DFT results

HSE06 predicts that C15H14F2O3S [P-1] has a calculated band gap of 4.91 eV. HSE06 gives ReLaBaN4 [P21/m] a calculated band gap of 3.26 eV.